Simulation summary

crystal & symmetry & theory & result \\
\hline
ordered GeS$_{0.4}$Se$_{0.2}$Te$_{0.4}$ & No. 107 & mTASK & spectral reflectance at 589 nm 57.73 %; RI at 589 nm 4.626; absorption index k at 589 nm 3.482; RI at 193 nm 1.131; absorption index k at 193 nm 1.942 \\
Be2Pb5S5Se2 & Cm & DFT-r2SCAN & electron band mass 0.56 m_0 \\